{"formula": "Ga₄AlSb₃As₂", "sg": "Imm2", "xc": "PBEsol", "remark": "without LO-TO splitting", "top optical phonon [cm-1]": 319}